Computed values

* 4H-SiC, Pb-for-Si substitution (PbSi), 4H polytype, Si(h) site, q = 0: PBEsol (partly with r2SCAN force constants) + T-matrix (remark: not checked against measurements; from a small supercell, whose images affect the defect strongly) resonant phonon-scattering frequency 3.2 THz
* diamond (C), substitutional Te (TeC), q = -1, S = 1/2, Te displaced from the lattice site: HSE06 (partly with r2SCAN force constants) + T-matrix (remark: not checked against measurements; leaves out scattering by the defect's spin or reorientation; from a small supercell, whose images affect the defect strongly) resonant phonon-scattering frequency 5.4 THz